At the r2SCAN+rVV10 level, inverse spinel triiron tetraoxide (+1.5% uniaxial strain along [001]) shows a density of states within about 0.4 eV of the Fermi level of 0.469 states/eV per atom, a spin polarisation near the Fermi level of -99.86 %, a largest spin moment on one atom of 3.958 μB, an energy relative to the unstrained cell of 1.031 meV/atom and a uniaxial stress, positive in tension of 2.104 GPa. In experiments on unstrained Fe3O4 (Fd-3m), the ordered moment is 3.82 μB (single crystal, for Fe, 298 K, A (tetrahedral) site, 1.2% Ti, room temperature uncertain). At the DFT (r2SCAN) level, La6Sb2Se3S (C2) shows a density of states within about 0.4 eV of the Fermi level of 0.518 states/eV per atom. At the DFT-PBEsol level, Ir$_{2}$HfSc (C2/m) shows a density of states within about 0.4 eV of the Fermi level of 0.525 states/eV per atom. According to vdW-DF2, Sn$_{4}$InCa (C2/m) has a density of states within about 0.4 eV of the Fermi level of 0.464 states/eV per atom. According to DFT (LDA), HfSi2GeSe8 (Cmm2) has a density of states within about 0.4 eV of the Fermi level of 0.466 states/eV per atom. At the DFT-PBEsol level, ZnCa$_{4}$Ba (P4/mmm) shows a density of states within about 0.4 eV of the Fermi level of 1.169 states/eV per atom. According to DFT (r2SCAN), Mn2FePb (P4/mmm) has a density of states within about 0.4 eV of the Fermi level of 0.678 states/eV per atom, a spin polarisation near the Fermi level of -44.85 % and a largest spin moment on one atom of 3.969 μB. At the r2SCAN+D3(BJ) level, Pd$_{2}$Te$_{2}$I$_{3}$Br (Pm) shows a density of states within about 0.4 eV of the Fermi level of 0.160 states/eV per atom and a highest zone-centre vibration of the computed cell of 207.2 cm⁻¹. According to DFT (r2SCAN), Nb$_{8}$AsP$_{7}$ (Cmm2) (-0.8% biaxial strain in the (010) plane) has a density of states within about 0.4 eV of the Fermi level of 0.220 states/eV per atom, an energy relative to the unstrained cell of 2.102 meV/atom and a mean in-plane stress, positive in tension of -2.628 GPa. According to hybrid DFT (HSE06), VTa$_{2}$C$_{3}$ (P4/mmm) has a density of states within about 0.4 eV of the Fermi level of 0.325 states/eV per atom. According to hybrid DFT (HSE06), LaCaBa$_{10}$ (I4/mmm) (remark: doubtful: it relaxed to a cell whose proportions differ from the given one's by over 8%) has a density of states within about 0.4 eV of the Fermi level of 1.275 states/eV per atom. At the vdW-DF2 level, Ga$_{5}$AlCo$_{4}$Ir$_{2}$ (I4/mmm) shows a density of states within about 0.4 eV of the Fermi level of 0.453 states/eV per atom, a spin polarisation near the Fermi level of 15.30 % and a largest spin moment on one atom of 0.333 μB.